First-principles data

We ran PBEsol on HSE06 geometries on an O monovacancy neighboring an O monovacancy in ordered Hf<sub>0.5</sub>Zr<sub>0.5</sub>O<sub>2</sub> (Pc) (polar orthorhombic phase, Hf and Zr in alternate (001) planes, charge -1, spin 1/2, on the O site with 2 Hf and 2 Zr at a mean 2.19 Å and the O site with 2 Hf and 2 Zr at a mean 2.19 Å, about C1 symmetry) (remark: this charge is never the stable one) and found that its total spin population on the Hf atoms is 0.23 electrons, its total spin population on the O atoms is 0.28 electrons and its total spin population on the Zr atoms is 0.49 electrons.
When N on O's site next to a vacancy of O in HfSiO4 (I41/amd) (charge 0, spin 1/2, about Cs symmetry) is calculated with hybrid DFT (HSE06) (remark: this charge is never the stable one), the total spin population on the Hf atoms is 0.17 electrons, the total spin population on the N atoms is 0.11 electrons, the total spin population on the O atoms is 0.24 electrons and the total spin population on the Si atoms is 0.47 electrons.
When In on Hf's site in monoclinic HfO2 (P21/c) (charge +1, spin 1, about C1 symmetry) is calculated with hybrid DFT (HSE06) (remark: a lower, rearranged state exists), the total spin population on the Hf atoms is -0.06 electrons, the total spin population on the In atoms is 0.00 electrons and the total spin population on the O atoms is 2.07 electrons.